InAlP2 in the P-4m2 structure with 12.5% Ge occupancy of the Al sublattice (1.4×10²¹ cm⁻³), ordered alloy, periodic array of neutral dopants, at the undoped r2SCAN lattice, no spin-orbit coupling by TASK on r²SCAN geometries (remark: not checked against measurements; other states lie between the host-like edges) → calculated gap between the doped cell's filled and empty bands (at the sampled k-points) 0.070 eV
2H-WSe2 (space group P63/mmc) doped with 2.0×10²¹ cm⁻³ fluorine occupying 6.25% of the selenium sites, bulk layered crystal, periodic array of neutral dopants, at the undoped r2SCAN+rVV10 lattice, site symmetry m, no spin-orbit coupling by r²SCAN on r²SCAN+rVV10 geometries (remark: not checked against measurements; another form is close in energy, and other methods may prefer it; other states lie between the host-like edges) → calculated gap between the doped cell's filled and empty bands (at the sampled k-points) 0.551 eV
rutile GeO2 (P42/mnm) with Ti on 6.25% of the Ge sites (2.2×10²¹ cm⁻³), periodic array of neutral dopants, at the undoped r2SCAN lattice, no spin-orbit coupling by LAK on r²SCAN geometries (remark: not checked against measurements; other states lie between the host-like edges) → calculated gap between the doped cell's filled and empty bands (at the sampled k-points) 2.850 eV
bulk GaSb (F-43m) in which 3.12% of the antimony sites are occupied by phosphorus (impurity density 5.5×10²⁰ cm⁻³), periodic array of neutral dopants, at the undoped r2SCAN+rVV10 lattice, no spin-orbit coupling by r²SCAN (remark: not checked against measurements; other states lie between the host-like edges) → calculated gap between the doped cell's filled and empty bands (at the sampled k-points) 0.377 eV
In2O3 (cubic, Ia-3) with a substitutional B content of 9.5×10²⁰/cm³ (3.12% of In lattice sites), periodic array of neutral dopants, site beside 6 O, at the undoped r2SCAN lattice, site symmetry 1, no spin-orbit coupling by HSE06 on r²SCAN geometries (remark: not checked against measurements; another form is close in energy, and other methods may prefer it; other states lie between the host-like edges) → calculated gap between the doped cell's filled and empty bands (at the sampled k-points) 2.320 eV
Zn2SnO4 (P4122) doped to 3.1×10²¹ cm⁻³ with Hf on the Zn sublattice (12.5% of sites), periodic array of neutral dopants, site beside 6 O, at the undoped r2SCAN lattice, site symmetry 1, no spin-orbit coupling by HSE06 on r²SCAN geometries (remark: not checked against measurements; another form is close in energy, and other methods may prefer it) → calculated gap between the doped cell's filled and empty bands (at the sampled k-points) 1.198 eV